Computed values

At the HSE06 on r2SCAN geometries level, an O atom (bonded to 1 In, 1 Ga and 1 Zn at 1.84 to 2.07 Å) in amorphous InGaZnO4 of low density (5.24 g/cm³) (defect-free, quenched sample 8) (remark: such values missed their lab check; a learned potential made the glass) shows an oxygen-17 quadrupolar coupling C_Q of 4.90 MHz.